| Crystal | Symmetry | System | Method | Result |
|---|---|---|---|---|
| Ga₇P₂As₄Sb | Cm, no. 8 | - | GGA-PBEsol | lattice parameter a 6.936 Å; length of lattice vector b 4.004 Å; unit-cell parameter c 23.02 Å |
| W₃Ni₂N | P4₁32, no. 213 | O_{N}, 1 in 4 | r²SCAN | lattice parameter a 6.628 Å; average nearest-neighbor distance at the 6-coordinate dopant site 2.108 Å; relative change in volume per atom 0.148 % |